amorphous indium gallium zinc oxide with an atomic ratio of In:Ga:Zn = 2:1:1, O atom (bonded to 2 Ga and 2 Zn; 2.62 Å from the defect) at an O vacancy holding one H (charge +1; as H on metal; the missing O was bonded to 2 Ga and 1 Zn; nearest metals Ga at 1.9 Å, Zn at 1.9 Å, Ga at 2.4 Å, Ga at 2.4 Å and Ga at 3.4 Å)
functional: LAK on r2SCAN geometries
remark: such values missed their lab check; a learned potential made the glass; the sign means little, as η is near 1
¹⁷O quadrupolar coupling constant C_Q: 2.47 MHz